Calculated properties

Al$_{2}$Ba$_{3}$O$_{6}$ (space group I4/mmm) by SevenNet-0 (machine-learned potential) => elastic stiffness constant C$_{44}$ 46.88 GPa, ν$_{VRH}$ 0.283, v$_{L}$ (polycrystal) 5.477 km/s, polycrystalline transverse sound velocity 3.015 km/s, Debye temperature Θ$_{D}$ from the average sound velocity 403.5 K
C$_{8}$H$_{8}$ClNO$_{6}$ (space group P$\bar{1}$), 6 GPa by HSEsol => computed band gap 3.1 eV
Sn$_{2}$In$_{2}$Au$_{5}$ (space group P$\bar{3}$m1), 2 GPa by LDA (remark: doubtful: it relaxed to a cell whose proportions differ from the given one's by over 8%) => V/N 20 A^3/atom
PtF4 (space group I41md), +1.5% uniaxial strain along [110] by BEEF-vdW (remark: doubtful: the cells may differ in a second way, such as a distortion that only some of them made, so their differences needn't come from the stated change) => average electron effective mass 4.37 mₑ
Al$_{3}$CoTi$_{2}$ (space group R$\bar{3}$m) by HSE06 => D(E) averaged from about 0.2 eV below to about 0.2 eV above E$_{F}$ 0.490 states/eV per atom
InScY$_{2}$N (space group P4/mmm) by BEEF-vdW => E$_{f}$ -1.0 eV atom⁻¹
Co2MnGa (space group P4/mmm), started as P4/mmm (form 1) by SevenNet-l3i5 (machine-learned potential) (remark: doubtful: it relaxed to a cell whose proportions differ from the given one's by over 8%) => V/N 12 A^3/atom
CuPtCo$_{5}$ (space group I4mm) by PBEsol => V/N 11 A^3/atom
C50H56F4N4O2 (space group P-1) by PBEsol+D3(BJ) => hole effective mass (harmonic mean over directions) 2.581 mₑ
Ta2O5 (space group Pmmn), +1% uniaxial strain along [100], other dimensions held by WC => computed band gap 2.0 eV; vs experimental value: Ta2O5 (phase not stated): band gap = 4.0 eV (n-type)
Bi$_{3}$SbSeTe$_{5}$ (space group Pm), (001) in-plane biaxial strain of +1%, no out-of-plane cell relaxation by HSE06+D3 => computed direct band gap 0.592 eV, strain energy per atom 2.204 meV atom⁻¹, ⟨σ$_{∥}$⟩ (tension positive) 0.849 GPa
BiPd$_{6}$Sc (space group P4/mmm) by SevenNet-l3i5 (machine-learned potential) => elastic stiffness constant C$_{44}$ 54.90 GPa, ν$_{VRH}$ 0.363, v$_{L}$ (polycrystal) 4.301 km/s, polycrystalline transverse sound velocity 1.996 km/s, Debye temperature Θ$_{D}$ from the average sound velocity 260.3 K